First-principles data

Compound; System; Method; Remark; Result
borosilicate glass with an atomic ratio B:Si = 4:15 (modeled as Si₃₀B₈O₇₂); reaction Si-O + HCl → Si-Cl + H-O of one molecule with one Si-O bond, one typical bond, r = 1.61 Å, θ(Si–O–Si) = 144°, nearest neighbors of attacked Si: 4 O, of leaving O: 2 Si; r2SCAN+rVV10; "barely checked against measurements; the glass is a bond-switching model; probably about 0.2 eV too low, to judge by coupled cluster on molecules"; "transition-state energy (relative to the free gas and the empty glass) 1.51 eV; activation barrier (from the molecule's lowest state beside the bond) 1.92 eV"
non-crystalline CaMgSi₂O₆; reaction Ca-O + NH3 → Ca-NH2 + H-O of one molecule with one Ca-O bond, d(Ca–O) = 2.31 Å, site selected for a low-lying TS and product, Ca attacked (6 O neighbours), O leaving (1 Si + 2 Ca, at 108° and 132° to the bond); PBE0-D3(BJ) on r2SCAN+rVV10 geometries; "barely checked against measurements; a learned potential made the glass; other bonds change too; probably about 0.2 eV too low, to judge by coupled cluster on molecules; the search is unsure in glasses with a metal; the attacked bond doesn't fully break"; transition-state energy (relative to the free gas and the empty glass) 0.57 eV
amorphous SiO2 with 4.1 OH per nm²; "etch step (*O)SiF3 + H2O(g) + H2O(g) → *OH + H2O(g) + SiF3(OH)(g) (H2O breaking the last Si-O back bond, with a second H2O as the proton's relay; once the site has reacted with 2 HF), at the Si that starts bonded to F at 1.56, F at 1.57, F at 1.57 and O at 1.60 Å, whose 1.60 Å bond breaks, 1.45 nm² cell"; HSE06-D3(BJ)//r2SCAN+rVV10 with a CCSD(T) cluster correction; "r2SCAN+rVV10 missed its lab check on barriers; one patch of a glass that a learned potential made; one site of one small amorphous model; the surface is metastable, as it has a lower form"; "transition-state energy (relative to the separated reactants) -0.29 eV; reverse barrier (from the adsorbed products) 0.36 eV"
hydrogenated amorphous silicon carbonitride (a-SiCN:H, 21 at.% H, Si₄₆N₃₂C₂₆H₂₈ cell); reaction Si-N + HCl → Si-Cl + H-N of one molecule with one Si-N bond, at one 1.71 Å bond picked for a low transition state and as typical, with the attacked Si bonded to 1 H and 3 N, and the leaving N to 1 H and 2 Si at angles of 92° and 131° to the bond; PBE0-D3(BJ) on r2SCAN+rVV10 geometries; "barely checked against measurements; the glass is a bond-switching model; this glass's gap and easiest reactions may be those of defects; probably about 0.2 eV too low, to judge by coupled cluster on molecules; the highest of 2 saddles; the attacked bond doesn't fully break"; "transition-state energy (relative to the free gas and the empty glass) -0.42 eV; activation barrier (from the molecule's lowest state beside the bond) 0.18 eV"
amorphous Si₄₀O₇₀ (SiOₓ, x = 1.75); reaction Si-O + HCl → Si-Cl + H-O of one molecule with one Si-O bond, for a representative 1.62 Å Si–O bond, attacked Si coordinated by 3 O and 1 Si, leaving O by 2 Si, Si–O–Si angle 156°; r2SCAN on r2SCAN+rVV10 geometries; "barely checked against measurements; the glass is a bond-switching model; probably about 0.2 eV too low, to judge by coupled cluster on molecules"; "transition-state energy (relative to the free gas and the empty glass) 2.41 eV; activation barrier (from the molecule's lowest state beside the bond) 1.24 eV"
non-crystalline silicon oxycarbide containing 9 atom % C but no H (simulation cell Si₄₂C₁₀O₆₄); reaction Si-O + HBr → Si-Br + H-O of one molecule with one Si-O bond, attack at the Si of one SiO4 unit, 1.67 Å bond picked for low final-state energy, leaving O shared by 2 Si with a bridging angle of 133°; r2SCAN on r2SCAN+rVV10 geometries; "barely checked against measurements; the glass is a bond-switching model; probably about 0.2 eV too low, to judge by coupled cluster on molecules"; "transition-state energy (relative to the free gas and the empty glass) 0.53 eV; activation barrier (from the molecule's lowest state beside the bond) 0.79 eV"
amorphous SnO2; reaction Sn-O + NH3 → Sn-NH2 + H-O of one molecule with one Sn-O bond, at one 2.01 Å bond picked for a low transition state, with the attacked Sn bonded to 6 O, and the leaving O to 3 Sn at angles of 132° and 138° to the bond; r2SCAN+rVV10; "barely checked against measurements; a learned potential made the glass; other bonds change too; probably about 0.2 eV too low, to judge by coupled cluster on molecules; the search is unsure in glasses with a metal; the attacked bond doesn't fully break"; transition-state energy (relative to the free gas and the empty glass) 0.03 eV
amorphous hydrogenated silicon carbide (a-SiC:H) containing 42 at.% hydrogen (Si₄₀C₄₄H₆₀ model); reaction Si-H + HBr → Si-Br + H2 of one molecule with one Si-H bond, attack at Si bearing 2 H and 2 C, leaving H attached to 1 Si, one 1.49 Å bond chosen as representative; rev-vdW-DF2 on r2SCAN+rVV10 geometries; "barely checked against measurements; the glass is a bond-switching model; probably about 0.2 eV too low, to judge by coupled cluster on molecules"; "transition-state energy (relative to the free gas and the empty glass) 1.42 eV; activation barrier (from the molecule's lowest state beside the bond) 0.99 eV"
OH-containing amorphous SiO₂ (OH/Si molar ratio 1/6, cell composition Si₃₆O₇₅H₆); reaction Si-OH + H2S → Si-SH + H2O of one molecule with one Si-OH bond, local geometry of one site picked for a low-energy final state: 1.62 Å bond from the attacked Si (4 O ligands) to the leaving O (bound to 1 H and 1 Si, 118° apart); PBE0-D3(BJ) on r2SCAN+rVV10 geometries; "barely checked against measurements; the glass is a bond-switching model; probably about 0.2 eV too low, to judge by coupled cluster on molecules"; "transition-state energy (relative to the free gas and the empty glass) 1.48 eV; activation barrier (from the molecule's lowest state beside the bond) 2.16 eV"
amorphous SiBCN with 8% H (modelled as Si28B24N54C8H10); reaction B-N + CH3OH → B-OCH3 + H-N of one molecule with one B-N bond, at one 1.51 Å bond picked as typical, with the attacked B bonded to 2 N and 1 C, and the leaving N to 1 B and 2 Si at angles of 124° and 140° to the bond; r2SCAN on r2SCAN+rVV10 geometries; "barely checked against measurements; the glass is a bond-switching model; this glass's gap and easiest reactions may be those of defects; probably about 0.2 eV too low, to judge by coupled cluster on molecules; the attacked bond doesn't fully break"; "transition-state energy (relative to the free gas and the empty glass) 2.52 eV; activation barrier (from the molecule's lowest state beside the bond) 2.77 eV"
non-crystalline As₂Se₃; reaction As-As + H2 → As-H + H-As of one molecule with one As-As bond, at one 2.51 Å bond picked for a low transition state and as typical, with the attacked As bonded to 1 Se and 2 As, and the leaving As to 2 Se and 1 As at angles of 89° and 107° to the bond; r2SCAN on r2SCAN+rVV10 geometries; "barely checked against measurements; a learned potential made the glass; other bonds change too; probably about 0.2 eV too low, to judge by coupled cluster on molecules"; "transition-state energy (relative to the free gas and the empty glass) 2.06 eV; activation barrier (from the molecule's lowest state beside the bond) 1.87 eV"